DFT results

Compound; Space group; System; Method; Remark; Transition level ε(-1/-2) measured from the VBM [eV]; Transition level ε(-1/-2) measured down from the CBM [eV]
Mg2HgTe3; Cc; Mg vacancy, site 4a at 0.0 0.25 0.5; r2SCAN+rVV10 with HSE06 band edges; further charges may be stable; 0.93; 1.15